Simulation summary

- GaAlSb2 in P-4m2, interstitial Ru, an ordered alloy: r2SCAN+rVV10 with HSE06 band edges (remark: a lower state may be missing; a charge may not be stable; such peaks were too low in GaN) luminescence peak if a centre of charge +1 captures an electron radiatively 0.74 eV
- ZrSiO4 in I41/amd, Mg on Si's site: r2SCAN with HSE06 band edges + a polaron self-interaction correction (remark: such peaks were too low in GaN) luminescence peak if a centre of charge -1 captures an electron radiatively 3.46 eV
- cubic ordered Mg0.75Cd0.25Te in P-43m, No. 215, Bi_Te defect, atomically ordered alloy: r2SCAN+rVV10 with HSE06 band edges (remark: such peaks were too low in GaN; this method missed its lab check on levels) luminescence peak if a centre of charge 0 captures an electron radiatively 1.15 eV
- cristobalite-like GeSe2 in I-42d, Ni on Ge's site: r2SCAN+rVV10 with HSE06 band edges (remark: such peaks were too low in GaN; this method missed its lab check on levels) emission peak energy for radiative hole capture in charge state -2 1.27 eV